CaZnTeO5 in C2/c, (010) surface, 9.2 Å film; GGA-PBEsol; electron affinity 4.59 eV
Ba2YO3F(100) surface in P4/nmm, #129, film thickness 8.7 Å; HSE; electron affinity 0.82 eV